With rev-vdW-DF2, we obtain for the surface reaction CH<sub>3</sub>I(ads) → CH<sub>3</sub>(ads) + I(ads) on the Mo/N-terminated (001) plane of β-Mo<sub>2</sub>N (remark: not checked against measurements) a reaction energy at infinite separation of the adsorbed species of -2.02 eV.

With RPBE-D3//r2SCAN+rVV10, we obtain for SiHMe3 adsorbed on α-cristobalite SiO2(101) with 4.9 single silanols per nm² (coverage 0.61 per nm², intact) (remark: the same calculation in r2SCAN+rVV10 missed its lab check) a binding energy to the surface (negative if bound) of -0.39 eV.